First-principles data

formula  symmetry  theory  result
CsRbV2As4  F-43m  PET-MAD-S 1.6 (machine-learned potential)  aggregate compressional wave velocity VP 3.636 km s⁻¹; vt (polycrystal) 0.952 km s⁻¹; Debye temperature from elastic constants 97.85 K
SnGaSb  P-3m1  r2SCAN  cell volume per atom 31.3 A^3/atom